Calculated properties

cubic HfIrMnRh (F$\bar{4}$3m, no. 216) was studied in SOGGA11, where its D(E) averaged from about 0.2 eV below to about 0.2 eV above E$_F$ equals 0.373 states/eV per atom, its average Fermi velocity equals 3.759 10⁵ m/s, its spin polarisation of the electronic states near the Fermi level equals -37.47 %, its isotropic shear modulus μ (Hill approximation) equals 54.67 GPa, its modulus of elasticity (Hill average) equals 149.0 GPa and its elastic modulus C$_{11}$ equals 214.0 GPa. Within MS2, monoclinic Nb$_2$TaW$_6$ (C2/m, no. 12) is found to have a D(E) averaged from about 0.2 eV below to about 0.2 eV above E$_F$ of 0.414 states/eV per atom.